When a Zn atom (with a share of the trapped electrons; neighbours O at 2.01 and 2.12 Å; nearest metal Zn at 2.44 Å; 1.78 Å from the defect) at an O vacancy (charge 0; the missing O was bonded to 1 Ga and 2 Zn; nearest metals Zn at 1.8 Å, Zn at 2.4 Å, Ga at 3.5 Å, Zn at 3.6 Å and Zn at 3.6 Å) in amorphous InGaZnO4 is calculated with LAK on r²SCAN geometries (remark: such values missed their lab check; a learned potential made the glass; it may ionize in a larger cell; includes a lasting rearrangement of the glass), the nuclear quadrupole coupling constant C_Q of ⁶⁷Zn is 36.1 MHz and the EFG asymmetry parameter η is 0.69.